compound & symmetry & system & method & remark & specific surface energy [J/m2] \\
\hline
hexagonal ThRu$_{3}$B$_{2}$(10$\bar{1}$0) slab & P6/mmm & - & r2SCAN meta-GGA & - & 2.31 \\
Ho5Tl2Ga & I4/mcm & (111) surface & r2SCAN meta-GGA & - & 1.13 \\
triclinic Hg$_{7}$CdZn$_{8}$S$_{16}$(321) slab & P1 & - & r2SCAN meta-GGA & - & 0.32 \\
orthorhombic BiInS$_{2}$(100) slab & Cmcm & - & r2SCAN+rVV10 & - & 0.31 \\
tetragonal MgZnGe$_{2}$P$_{4}$(110) slab & I$\bar{4}$ & - & r2SCAN meta-GGA & - & 0.83 \\
rhombohedral Ni$_{6}$ZnGa$_{8}$(11$\bar{2}$0) slab & R$\bar{3}$ & NM calculation & r2SCAN meta-GGA & - & 1.54 \\
InGaTe & P3m1 & (02-21) surface & r2SCAN meta-GGA & - & 0.28 \\
cubic GaAl$_{3}$(100) slab & Pm$\bar{3}$m & - & r2SCAN meta-GGA & - & 0.87 \\
pyroxene NaMnGe$_{2}$O$_{6}$(11$\bar{1}$) slab & - & - & r2SCAN+U & - & 0.81 \\
InAl26P27 & F-43m & (331) surface & r2SCAN meta-GGA & may be polar & 1.29 \\
PN9S & P21/c & (101) surface & r2SCAN+rVV10 & - & 0.13 \\
TaVW & I4mm & (110) surface & r2SCAN meta-GGA & - & 2.85 \\